First-principles data

When the (11-20) surface of SnGe2SeTe2 in P3m1 (6.2 Å film) is calculated with DFT-HSE06, the E_vac − E_VBM is 4.75 eV.

When a B1 KF(001) slab (5.3 Å thick) is calculated with WC, the E_vac − E_VBM is 5.98 eV. Experiment gives KF (Fm-3m) an ionisation energy of 10.44 eV (photoelectric threshold).

When a ferroelectric NbLiO3(11-20) slab in R3c (5.2 Å thick) is calculated with HSE06@PBE, the E_vac − E_VBM is 7.95 eV.

When a rhombohedral SnPbSSe(11-20) slab in R3m (4.2 Å thick) is calculated with revTPSS, the E_vac − E_VBM is 4.71 eV.